Calculated properties

When gaseous Co(C2Me2)(CO)2(NO) (name: (2-butyne)dicarbonyl(nitrosyl)cobalt) is calculated with ωB97M-V//ωB97X-D3(BJ) (remark: spin-contaminated), the cation relaxation energy (E_relaxed − E_neutral geometry) is -0.70 eV and the anion relaxation energy (E_relaxed − E_neutral geometry) is -0.73 eV.
We ran r²SCAN+rVV10 on an antipolar o-ZrO₂ (210) film (Pbca, freestanding, 8 cation layers thick) (indexed in a 10.1 × 5.3 × 5.1 Å basis, double-sided H₂O adsorption, 3 per side per 74 Å² cell) (remark: the same calculation in HSE06 missed its lab check; sensitive to the arrangement of H; the k-mesh can miss a band edge) and found that its ionization energy from the bulk VBM averaged over both surfaces is 6.61 eV.
When WC (space group P-6m2) (WC-type structure, under a constant hydrostatic tension of 2 GPa, in tension along [0001], other stresses relaxed, stress and strain counted from the hydrostatic state) is calculated with r2SCAN (remark: past the first instability in r2SCAN), the W-C bond length (most elongated bond of this type) under a tensile strain of 12.5% is 2.300 Å, the W-C bond length (most elongated bond of this type) under a tensile strain of 15% is 2.321 Å, the W-C bond length (most elongated bond of this type) under a tensile strain of 17.5% is 2.343 Å, the W-C bond length (most elongated bond of this type) under a tensile strain of 20% is 2.365 Å, the W-C bond length (most elongated bond of this type) under a tensile strain of 22.5% is 2.386 Å and the W-C bond length (most elongated bond of this type) under a tensile strain of 25% is 2.407 Å.
When AlMe2(OiPr) adsorbed on fluorinated bixbyite Y2O3(111), with 3.1 bridging F per nm² (adsorbed as the whole molecule, 0.52 per square nanometre) is calculated with r²SCAN+rVV10, the shortest bond length between an O atom of the adsorbate and an Y atom of the surface is 2.34 Å, the shortest bond length between an Al atom of the adsorbate and an O atom of the surface is 1.80 Å, the largest-magnitude change in Al-O bond length on adsorption (signed) is 0.128 Å and the largest-magnitude change in Al-C bond length on adsorption (signed) is 0.038 Å.
When Rh (fcc) sigma-9 (114)[1-10] symmetric tilt boundary containing Mo (areal solute density 1/1.23 nm⁻²) is calculated with RPBE (remark: the same calculation in r2SCAN missed its lab check), the ΔE_seg for the most stable segregation site, bulk Rh substitutional reference (negative = attractive) is -0.17 eV.
We ran DD-r²SCAN on Si on N's site next to Ti on Si's site in β-Si3N4 (space group P63/m) (in its lowest form at each charge) (remark: the supercell may bias an open shell's anisotropy; not checked against measurements) and found that its strain derivative of the formation energy in charge state 0 under tensile biaxial strain in the (001) plane is -351 meV/%, its lowest slope of formation energy vs. tensile strain among defect orientations, uniaxial stress along [100], charge 0 is -128 meV/% and its strain derivative of the defect formation energy for uniaxial stress along [100] (tensile strain positive), charge state 0, maximum over defect orientations is -86 meV/%.
When Ga-on-Al substitution close to the Al₂O₃/GaN(0001) heterointerface (interface 2 between GaN (N face, (000-1)) and amorphous Al₂O₃, 3.1 Å into the Al₂O₃, 4 O nearest neighbours) is calculated with HSE06 (remark: one site in one model), the total spin moment in charge state 0 is 0.00 μB, the shortest bond distance from the Ga atom, to a neighbouring O, charge state 0 is 1.764 Å and the IAO-based partial atomic charge on Ga at total charge 0 is 1.17 e.
We ran HSE06 at r²SCAN's lattice on a H–H defect pair (Hᵢ–Hᵢ) in α-SnO (space group P4/nmm, #129) (charge 0, C4v symmetry, local vibrational mode: the 3rd highest of 3, mainly a rattling of the whole H2 molecule, 2-fold degenerate) and found that its harmonic vibrational frequency is 578 cm-1.
We ran r²SCAN+rVV10//rev-vdW-DF2 on the forward reaction hfac* + O* → CF₃C(O)CC(CF₃)O* + OH* on the (100) surface of Ir (hfac: hexafluoroacetylacetonate) (remark: the same calculation in rev-vdW-DF2 missed its lab check; the barrier may be too low, as DFT didn't follow the whole path) and found that its transition-state energy relative to the separately adsorbed reactants is 0.98 eV.
We ran HSE06 at r²SCAN's lattice on C on N's site next to a vacancy of N in BN (space group F-43m) (charge 0, Cs symmetry, atom: the defect's C, with 4 B as neighbours) and found that its Einstein wavenumber ν̃_E in the stiffest direction with the remaining atoms held fixed is 1067 cm-1.
We ran HSE06 on r²SCAN geometries on a Ga atom (bonded to 5 O; to 6 O without the defect; 2.34 Å from the defect) at an O vacancy (charge +2; the missing O was bonded to 3 Ga; nearest metals Ga at 1.6 Å, Ga at 2.3 Å, Ga at 3.0 Å, Ga at 3.2 Å and Ga at 3.3 Å) in a-InGaZnO (In:Ga:Zn = 1:4:1) (remark: such values missed their lab check; a learned potential made the glass; includes a lasting rearrangement of the glass) and found that its nuclear quadrupole coupling constant C_Q of ⁷¹Ga is 7.2 MHz.
When the etch step (*Ge)2(*GeF)SiF + F(g) → (*Ge)(*GeF)SiF2 + *Ge• (F• breaking the Si-Ge back bond, from the Si side; Ge in place of three of the site's Si neighbours) on Si(100)-(2×1), with one F on each dimer atom (1.18 nm² cell) is calculated with r²SCAN+rVV10 (remark: its electronic state is in doubt), the difference in zero-point vibrational energy between the product and the separated reactants is 0.06 eV.
When the oxidation of the Si-Si bond in the silicon cluster model SiH(SiH₃)(OH)-SiH₃ by aqueous H₂O₂/HCl (3 additional explicit water molecules, 1 M preassociated etchant, stepwise oxidation) is calculated with PBE0-D3(BJ)/SMD//B3LYP-D4 (remark: this method missed its lab check), the free energy of activation ΔG_act (25 °C, max. rise from reactants or any prior minimum) is 97.3 kJ mol⁻¹ and the log10 k (Eyring, per bond, k in s⁻¹, 25 °C, 1 M preassociated etchant) is -4.2.
We ran r2SCAN on CdTe (F-43m) with Cl on 3.12% of the Te sites (4.5×10²⁰ cm⁻³) (periodic array of neutral dopants, at the undoped r2SCAN+rVV10 lattice) (remark: not checked against measurements; rough, as the carriers share unlike valleys) and found that its mean normal strain (εxx + εyy + εzz)/3 on freeing the cell is 0.045 %, its lattice strain Δa/a0 normalised by the number of dopant atoms per unit volume is 1.01 Å3 and its theoretical band gap change due to dopant-induced lattice strain alone is -0.004 eV.
When N on Ge's site near the interface of pseudomorphic Si0.5Ge0.5 on Si(001) (distance from interface 1 into the Si₀.₅Ge₀.₅: 3.1 Å) is calculated with r2SCAN (remark: one site in one model; one charge is only metastable; the same calculation in HSE06 missed its lab check), the Et − Ev (+1/0), Si₀.₅Ge₀.₅ is -0.23 eV.
We ran PBEsol ΔSCF on r²SCAN+rVV10 geometries on an Al atom (in C4H13AlNO; bonded to H, O and N, and to 3 O of the surface) of the adsorbed product of the step O-AlH2(NEtMe2)* + H2O → O-AlH(OH)(NEtMe2)* + H2 (earlier: AlH3(NEtMe2) binds at O-H and loses H as H2) on hydroxylated α-Al₂O₃(0001) surface with 15.3 bridging OH groups per nm² (adsorbed at a surface density of 0.73 × 10¹⁴ per cm²) (remark: not checked against measurements; the product may have lower forms) and found that its core-level Al 2p3/2 binding-energy shift (relative to Al bonded to 3 H and N in gaseous AlH3(NEtMe2)) is -1.18 eV.
When Hf₀.₅Zr₀.₅O₂ (monoclinic, P21/c) (polar-phase (101) in-plane lattice, ε∥ = -2%, this phase in its lowest-energy epitaxial orientation, single quasirandom Hf₁₆Zr₁₆O₆₄ supercell) is calculated with HSE06 on r²SCAN+rVV10 geometries (remark: not checked against measurements; the monoclinic phase is strongly distorted), the energy of the highest filled state with respect to the polar Pca2_1 film's, with the anions as the alignment reference is -0.13 eV and the CBM relative to the polar Pca21 film's CBM, anion-aligned is 0.11 eV.
When an Al–Ca defect pair (Al_{Ga}–Ca_{Ga}) in β-Ga₂O₃ (space group C2/m, #12) (charge +1, spin 1, on the Ga site with 6 O at a mean 2.00 Å and the Ga site with 6 O at a mean 2.00 Å, about C1 symmetry, nucleus: O with 1 Ga at 1.92 Å, 1 Al at 1.96 Å and 1 Ca at 2.31 Å, 3.71 Å from the atom with the most spin) is calculated with HSE06, the ¹⁷O HFC principal value Aii (lowest in magnitude) is 36.0 MHz, the intermediate-magnitude principal value of the ¹⁷O hyperfine tensor is 37.1 MHz, the ¹⁷O HFC principal value Aii (greatest in magnitude) is -150 MHz and the core-polarization contribution to the ¹⁷O isotropic hyperfine coupling constant is 52.5 MHz.
When OH adsorbed on Mo(321) precovered with 2.7 CH2CHCH2 per nm² (1.11 nm² cell) is calculated with rev-vdW-DF2 (remark: this method missed its lab check on clean surfaces), the formation energy relative to H₂O(g) and H₂(g) is -1.58 eV and the weakening of adsorption relative to the clean surface (positive if weaker) is 0.23 eV.
When N at a vacancy of Au near Au on Al's site in AuAl₂ (space group Fm-3m, #225) is calculated with r2SCAN, the distance from the N defect atom to the nearest Au site of the perfect lattice is 1.14 Å.
When C on N's site next to Li on Al's site in wurtzite AlN (space group P63mc) (charge 0, spin 1/2, about Cs symmetry, nucleus: N with 4 Al at 1.86 to 1.88 Å, 2.79 Å from the atom with the most spin, mean of 2 alike) is calculated with r²SCAN on HSE06 geometries (remark: this charge is never the stable one; in a test radical the isotropic part was over 25% off the all-electron value), the ¹⁴N isotropic hyperfine coupling constant is 2.86 MHz and the ¹⁴N anisotropic hyperfine constant b (A∥ = a + 2b) is 1.71 MHz.
We ran detailed balance with unit sticking on RPBE//rev-vdW-DF2 on Al(C₂H₅)F₂ adspecies on the Al termination of Ni₂Al₃(10-11) (remark: the same calculation in rev-vdW-DF2 missed its lab check on binding energies) and found that its log₁₀ of the desorption rate coefficient in s⁻¹ at 200 °C is -0.1, its log₁₀ of the desorption rate coefficient in s⁻¹ at 300 °C is 3.0 and its log₁₀ of the desorption rate coefficient in s⁻¹ at 400 °C is 5.1.
We ran r²SCAN-D4/SMD//B3LYP-D4 on aqueous H₂SO₅ oxidation of the Si-C bond in a Si(OSiH₃)₂(OH)-CH₃ cluster representing low-k SiCOH (3 additional explicit water molecules, 1 M preassociated etchant, stepwise oxidation) (remark: this method missed its lab check) and found that its ΔG(separated reactants → reactant complex) at 25 °C is 16.2 kJ mol⁻¹, its activation free energy ΔG‡ from the isolated reactants to TS1 at 25 °C (H transfer with formation of the Si-O bond) is 71.2 kJ mol⁻¹, its relative Gibbs energy of the intermediate adduct (25 °C, separated reactants taken as zero) is 71.4 kJ mol⁻¹, its Gibbs energy of the second transition state relative to the separated reactants (C-O forms, Si-C breaks, O-O breaks and 2 H transfers, 25 °C) is 110.2 kJ/mol and its Gibbs free energy of the product complex relative to the separated reactants at 25 °C is -312.2 kJ mol⁻¹.
When a ferroelectric o-phase (Pca21) ZrO₂ (001) layer between two grounded W (110) contacts (8 cation planes thick, bcc W strained to fit the film, abrupt single-domain model, polarization counted from cubic fluorite, with 1/2 O removed and 1/2 N added for each outermost cation at its top interface, polarized away from the top interface) is calculated with HSE06 band edges on the r²SCAN+rVV10 line-up (remark: this method missed its lab check), the electron barrier Φe at the interface with negative bound polarization charge is 1.87 eV, the Φn (P pointing toward the interface) is 2.31 eV, the hole barrier height for polarization directed away from the interface is 3.68 eV and the hole injection barrier at the electrode to which the polarization points is 3.23 eV.